Computed values

We ran r2SCAN+rVV10 on a neutral vacancy on the sulfur sublattice in triclinic Mo₃MgS₄ (P1) (S-rich) and found that its defect formation energy is 3.63 eV.